Simulation summary

AlAg3 in Cmmm, in the unit cell of Zn3Al; DFT-HSE06 (remark: doubtful: it relaxed to a cell whose proportions differ from the given one's by over 8%; without LO-TO splitting); top zone-centre optical mode: 239 1/cm
TiNbCN in P-6m2; PET-OMat-S (machine-learned potential) (remark: without LO-TO splitting); top zone-centre optical mode: 608 1/cm
In3Al2P4Sb in R3m, +4.5% biaxial strain in the (0001) plane; PET-OMAD-S (machine-learned potential) (remark: without LO-TO splitting); top zone-centre optical mode: 421 1/cm
Ni5Mn in Cmmm; MACE-MPA-0 (machine-learned potential) (remark: without LO-TO splitting); top zone-centre optical mode: 251 1/cm